At the r2SCAN meta-GGA level, the (0001) surface of ThAl3 in P63/mmc shows a work function of 3.84 eV.

According to r2SCAN+rVV10, the (10-10) Cu<sub>2</sub>Rh<sub>3</sub>Sb surface in P-62m, hexagonal has a work function of 4.53 eV.

At the r2SCAN meta-GGA level, the (101) surface of PrPdSb2 in P4/nmm shows a work function of 4.50 eV.

At the r2SCAN meta-GGA level, the (10-11) surface of YAl2Si2 in P-3m1 shows a work function of 3.48 eV.